DFT results

1. amorphous InGaZnO₄ (a-InGaZnO₄), O atom (neighbours Ga at 1.89 Å (which has 4 O), In at 2.07 Å (5 O), In at 2.14 Å (4 O); 2.32 Å from the defect) at an O vacancy (charge +1; the missing O was bonded to 3 In and 1 Zn; nearest metals Zn at 1.8 Å, In at 2.0 Å, In at 2.3 Å, In at 2.5 Å and Ga at 3.6 Å): HSE06 on r²SCAN geometries (remark: a learned potential made the glass; this form is never the stable one in HSE06) site-projected s spin magnetisation (PAW sphere) 0.009 electrons, on-site p spin magnetisation within the PAW radius 0.069 electrons